1. hydroxylated α-cristobalite SiO2(101) (single silanols, 4.9 OH/nm²), band of the Zr-O stretch of OH bonded to Zr (the higher in wavenumber of 2 such; one mode per cell) at the reacting site before the step Zr-O-H* + Hf(NMe2)4 → Zr-O-Hf(NMe2)3* + HNMe2 (earlier: ZrCl4 binds at O-H and loses Cl as HCl, then H2O replaces the grafted group's Cl with OH, releasing HCl (three times)), in-plane cell area of 1.6 nm²: rev-vdW-DF2 (remark: such values missed their lab check in r2SCAN+rVV10; less sure, as it couples to atoms that were held) harmonic wavenumber 689 cm-1